Calculations on Ge31TcTe32 in R3m with r2SCAN+rVV10 yield a largest site-resolved magnetic moment of 3.32 μ_B, a saturation magnetic polarisation J_s of 0.00 T and a ferromagnetic stabilization energy relative to the lowest competing magnetic order of -77 meV per magnetic atom.

With r²SCAN, we obtain for Sr3SiO5 in #186 a modulus of rigidity of 44 GPa and a Young's modulus (Y) of 113 GPa.

With r2SCANh, we obtain for Ca8PtGe15O40 in Cm a volume per atom of 11 Å^3/atom.

Calculations on RbLi2Bi2SbTe3Se3 in #12 (gap: HSE06, wavelength: 500, thickness: 500) with r2SCAN with spin-orbit coupling, by independent particles and with the shift to HSE06's gap yield a spread in the absorption edge across light polarizations with SOC of 0.31 eV, an absorption coefficient at 500 nm with SOC of 35.21 per μm, a maximum theoretical photovoltaic efficiency of a 500 nm thick absorber layer including spin-orbit coupling of 24.5 % and an electronic part of the relative permittivity at the IPA level with spin-orbit effects of 11.86.

With r2SCAN+rVV10, we obtain for K3NbTeS3 in #6 a ρ_calc of 2.88 g/cc, an energy relative to competing phases of 40 meV/atom and a crystal binding energy relative to isolated atoms of 3.97 eV/atom.

With r²SCAN, we obtain for Ta3Ga2Si4 in #70 a mean formation energy of a set of vacancies of 2.26 eV.

Calculations on Cu6Al19S32 in P-42m with r²SCAN (remark: the magnetic order is undecided) yield a net magnetization of 0.0 μB per atom.

Calculations on a (102)-oriented Ga3AlN4 surface in #121 with r²SCAN yield a surface energy per unit area of 2.1 J m-2.